First-principles data

| Compound | Symmetry | System | Method | Theoretical energy gap [eV] | measured |
|---|---|---|---|---|---|
| Li4ZnN2 | R-3m | (11-20) surface, 7.2 Å film | GW (G₀W₀@PBEsol) | 2.70 | - |
| HfTiNbN3 | P3m1 | (11-20) surface, 4.6 Å film | HSEsol+SOC | 0.00 | - |
| InAl2B2As5 | Cm | (010) surface, 3.8 Å film | DFT-HSE06 | 1.96 | - |
| (11-20)-oriented LuFrSe2 surface | R-3m | thickness t = 4.1 Å | HSE12s | 3.30 | - |
| AuKS3 | C2/c | - | HISS | 3.18 | - |
| (001)-oriented zirconium tetrafluoride surface | P2_1/c | thickness t = 7.7 Å | DFT-HSE06 | 7.16 | - |
| LaCO | C2/m | - | DFT-PBEsol | 2.88 | - |
| (100)-oriented cadmium selenide surface | Pmmn | thickness t = 10.8 Å | DFT-HSE06 | 2.15 | bulk CdSe (wurtzite, P63mc): band gap 1.73 eV |